First-principles data

| Compound | Symmetry | System | Method | Result |
|---|---|---|---|---|
| chromium silicide Cr₂Si | C2/m | - | r2SCAN | energy of formation -0.14 eV per atom |
| Nb-Fe-Rh compound NbFeRh₂ | I4/mmm | - | r2SCAN | largest atomic moment 3.10 μB; magnetisation 0.00 T; size of the spin polarisation at Fermi level 0.00 %; lead of parallel spins over the best other order -28.1 meV per magnetic atom |
| lanthanum manganese silicide LaMn₂Si₂ | I4/mmm | double counting: fixed, bands: pbesol, kelvin: 600 | PBEsol+DMFT at 600 K with a fixed double counting | magnetic ions' share of the states at the poorer edge of the gap by DMFT, taken as 0 if there is no gap or a wide band sets it 0.00 % |
| tantalum niobium beryllium boride TaNb₃Be₄B₄ | P4₂cm | - | r2SCAN | net moment 0.00 μB per atom |